Calculated properties

formula & symmetry & case & theory & remark & result \\
\hline
CuIn2 & Fm-3m & - & MS-PBEl & - & density of states within about 0.4 eV of the Fermi level 0.321 states/eV per atom \\
Ta$_3$Sn & P4/mmm, No. 123 & Pb$_\text{Sn}$, 1 in 8 & r²SCAN+rVV10 & - & density of states within about 0.4 eV of the Fermi level 0.649 states/eV per atom \\
Ca4AuGa3 & Pmm2 & In substituting for Au, 1 in 4 & DFT (PBEsol) & - & density of states within about 0.4 eV of the Fermi level 0.628 states/eV per atom \\
Zr$_2$VFe$_3$ & P6$_3$/mmc, No. 194 & - & r2SCAN meta-GGA & doubtful & density of states within about 0.4 eV of the Fermi level 0.811 states/eV per atom; spin polarisation near the Fermi level 14.65 %; largest spin moment on one atom 2.442 μB \\
Si4C & Imm2 & Bi substituting for Si (site 2 of 5), 1 in 40 & rev-vdW-DF2 & - & density of states within about 0.4 eV of the Fermi level 0.112 states/eV per atom \\
Y$_{10}$In$_3$Te$_3$ & P-62m, No. 189 & - & BEEF-vdW & - & density of states within about 0.4 eV of the Fermi level 0.832 states/eV per atom \\
V$_7$Sn & I4/mmm, No. 139 & - & SCAN+rVV10 & - & density of states within about 0.4 eV of the Fermi level 1.110 states/eV per atom \\
Ga3AlN3As & Pm & - & TM & - & density of states within about 0.4 eV of the Fermi level 0.047 states/eV per atom \\
Ti$_6$Ir$_7$Al$_{16}$ & Fm-3m, No. 225 & neutral Va$_\text{Ir}$ (site 2 of 2), 29-atom cell & HSE06 hybrid DFT & - & density of states within about 0.4 eV of the Fermi level 0.331 states/eV per atom \\
Zr$_4$Mo$_3$WSi$_4$ & C2/m, No. 12 & - & DFT (PBEsol) & - & density of states within about 0.4 eV of the Fermi level 0.559 states/eV per atom; energy of mixing from ZrMoSi and ZrWSi in the I4/mmm structure -0.225 meV/atom \\
WSn$_3$S$_4$Se$_4$ & R3m, No. 160 & neutral Va$_\text{S}$ (next to 3 Sn), 48-atom cell & rev-vdW-DF2 & - & density of states within about 0.4 eV of the Fermi level 0.305 states/eV per atom \\
Hf$_6$C$_3$N$_2$O & C2/m, No. 12 & - & MS-B86bl & - & density of states within about 0.4 eV of the Fermi level 0.228 states/eV per atom \\
Ag8Cu & P-3m1 & neutral Cu interstitial, 36-atom cell & HSE06 hybrid DFT & - & density of states within about 0.4 eV of the Fermi level 0.232 states/eV per atom \\
Y$_2$Ge$_2$Bi & P4/mbm, No. 127 & Sb$_\text{Bi}$, 1 in 6 & r2SCAN meta-GGA & - & density of states within about 0.4 eV of the Fermi level 0.501 states/eV per atom \\
MgCdHg$_2$Se$_4$ & P4mm, No. 99 & - & HSE06 hybrid DFT & - & density of states within about 0.4 eV of the Fermi level 0.232 states/eV per atom \\
Hf$_3$Si$_2$ & P4/mbm, No. 127 & Ge$_\text{Si}$, 1 in 12 & HSE06 hybrid DFT & - & density of states within about 0.4 eV of the Fermi level 0.506 states/eV per atom \\
ScTi$_2$Ru$_3$ & P4/mmm, No. 123 & - & r2SCAN meta-GGA & - & density of states within about 0.4 eV of the Fermi level 0.367 states/eV per atom \\
VRhMn$_2$Se$_8$ & P-1, No. 2 & - & rev-vdW-DF2 & - & density of states within about 0.4 eV of the Fermi level 0.581 states/eV per atom; spin polarisation near the Fermi level 23.88 %; largest spin moment on one atom 2.864 μB \\
TiNb$_4$WC$_4$ & P-1, No. 2 & Hf$_\text{Ti}$, 1 in 4 & OFR2 & - & density of states within about 0.4 eV of the Fermi level 0.417 states/eV per atom \\
LuScGe$_2$ & Pm, No. 6 & - & SCAN & - & density of states within about 0.4 eV of the Fermi level 0.455 states/eV per atom \\
V$_2$WMoS$_8$ & P3m1, No. 156 & neutral Va$_\text{S}$ (site 6 of 8), 36-atom cell & HSE06+D3(BJ) & - & density of states within about 0.4 eV of the Fermi level 0.061 states/eV per atom; spin polarisation near the Fermi level -7.33 %; net spin moment of the cell 6.027 μB; largest spin moment on one atom 1.085 μB \\
HfZrIr$_2$W$_2$ & Imm2, No. 44 & - & r²SCAN+D3(BJ) & - & density of states within about 0.4 eV of the Fermi level 0.792 states/eV per atom \\
CrCo$_3$ & P4/mmm, No. 123 & neutral Va$_\text{Cr}$, 32-atom cell & DFT (PBEsol) & doubtful & density of states within about 0.4 eV of the Fermi level 1.437 states/eV per atom; spin polarisation near the Fermi level -19.43 %; net spin moment of the cell 22.17 μB; largest spin moment on one atom 1.540 μB \\
Ba$_3$Mg$_4$La & P4/mmm, No. 123 & Y$_\text{La}$, 1 in 4 & HSE06 hybrid DFT & - & density of states within about 0.4 eV of the Fermi level 0.805 states/eV per atom \\